Q: What does ωB97X-D3(BJ) give for the gas-phase proton-transfer reaction YCl3 + CH3OH → Y(CH3O)Cl2 + HCl?
A: The reacting Y-Cl bond length in reactant 1 is 2.43 Å, the Mayer bond order of the reacting Y-Cl bond in the first reactant is 1.02, the Y partial charge in the first reactant (Hirshfeld scheme) is 0.87 e, the d(H–O) of the reacting bond in the second reactant is 0.96 Å and the Mayer bond order in reactant 2 of the H–O bond involved in the reaction is 0.98.